Simulation summary

transition-state theory on optB88-vdW//r2SCAN+rVV10 gives bis(ethylcyclopentadienyl)ruthenium adsorbed on a full inhibitor layer of chlorotrimethylsilane (bound by SiMe3Cl → SiC3H8Cl* + ½ H2; 2.5 per nm²), less one molecule per cell, on clean ruthenium (0001) surface (A = 1.57 nm², P = 10 Pa) (remark: not checked against measurements; a better pose may have been missed; the inhibitors move aside, over an unknown barrier; with estimated vibrations) a log10 of the fractional coverage of physisorbed or chemisorbed intact molecules in equilibrium with the gas at 250 °C, not counting reactions of -5.6. rev-vdW-DF2//r2SCAN+rVV10 predicts that the reaction O-[C3H9Si]* + Ni(dmap)2 → O-Ni(dmap)* + [C3H9Si]dmap (Ni(dmap)2 = bis(1-dimethylamino-2-propoxo)nickel) at a full inhibitor layer of (dimethylamino)trimethylsilane (bound by SiMe3(NMe2) + H* → SiC3H9* + C2H7N; 2.8 per nm²), less one molecule per cell, on amorphous SiO2 surface with an OH density of 4.1 nm⁻² (1.45 nm² supercell) (remark: not checked against measurements; one patch of a glass that a learned potential made; the slab has a lower form) has a transition-state energy relative to the separated reactants of 2.10 eV, an Ea from the adsorbed state of 2.89 eV and a reaction energy between isolated reactants and isolated products of 1.69 eV. transition-state theory on optB88-vdW//r2SCAN+rVV10 gives the reaction Ru(acac)3 → Ru(acac)2* + acac* (Ru(acac)3 = tris(acetylacetonato)ruthenium) on amorphous HfO2 with 6.7 OH per nm² (2.39 nm² cell, gas at 10 Pa) (remark: r2SCAN+rVV10 missed its lab check on sticking probabilities; a higher saddle may lie on the way; a lower path may exist; one patch of a glass that a learned potential made; the saddle covers only part of the step; with estimated vibrations) a common logarithm of the forward reaction rate coefficient (per second, from the adsorbed state) at 250 °C of -5.1. optB88-vdW//r2SCAN+rVV10 predicts that the reaction C5H14NSi* → CH2* + C4H12NSi* at a full inhibitor layer of (dimethylamino)trimethylsilane (bound by SiMe3(NMe2) → SiC5H14N* + ½ H2; 2.0 per nm²) on clean copper (100) surface (1.01 nm² supercell) (remark: r2SCAN+rVV10 missed its lab check on layers' densities and losses; an unconfirmed saddle) has an activation energy barrier of 1.08 eV. r2SCAN+rVV10 gives bis(ethylcyclopentadienyl)ruthenium adsorbed on a full inhibitor layer of phenylphosphonic acid (bound by PhPO3H2 → PC6H6O3* + ½ H2; 4.5 per nm²) on clean TiN(100) (1.78 nm² supercell) (remark: its electronic state is in doubt) a closest-contact distance r_min from adsorbate H to inhibitor H of 2.16 Å, a height of the precursor's Ru relative to the undisturbed layer's topmost non-H atom of 3.3 Å and a q_Bader of the adsorbed molecule of 0.00 e. transition-state theory on optB88-vdW//r2SCAN+rVV10 predicts that bis(cyclopentadienyl)dimethylhafnium adsorbed on a full inhibitor layer of butanethiol (bound by BuSH → C4H9S* + ½ H2; 6.1 per nm²), less one molecule per cell, on clean tungsten (110) surface (A = 1.48 nm², P = 10 Pa) (remark: not checked against measurements; the reference layer relaxed to a lower form; with estimated vibrations) has a log10 of the fractional coverage of physisorbed or chemisorbed intact molecules in equilibrium with the gas at 250 °C, not counting reactions of -7.3. transition-state theory on HSE06-D3(BJ)//r2SCAN+rVV10 gives the reaction O-H* + Ru(EtCp)2 → O-Ru(EtCp)* + EtCpH (Ru(EtCp)2 = bis(ethylcyclopentadienyl)ruthenium) at a full inhibitor layer of pyridine (bound by pyridine → C5H4N* + H*; 2.0 per nm²) on Mo native oxide, modeled as a-MoO3 with 4.1 OH/nm² (A = 1.46 nm², P = 10 Pa) (remark: not checked against measurements; a higher saddle may lie on the way; a structure isn't fully relaxed; no saddle was found; one patch of a glass that a learned potential made; the products lie above the transition state; with estimated vibrations) a log10 of the net rate per site in s⁻¹ at 150 °C, for this reaction in the absence of competing ones of -15.3, a log10 of the net rate per site in s⁻¹ at 250 °C, for this reaction in the absence of competing ones of -12.3 and a log10 of the net rate per site in s⁻¹ at 350 °C, for this reaction in the absence of competing ones of -10.4. ωB97M-V//r2SCAN+rVV10 predicts that the reaction N-H* + Hf(NMe2)4 → N-Hf(NMe2)3* + HNMe2 (Hf(NMe2)4 = tetrakis(dimethylamido)hafnium) on (0001) surface of β-Si3N4 bearing 6.0 Si-H bonds and 6.0 NH groups per square nanometer (1.50 nm² supercell) (remark: not checked against measurements) has a reaction energy between isolated reactants and isolated products of -0.45 eV and a reaction energy from the separated reactants to the separated products, with the surface annealed of -0.83 eV.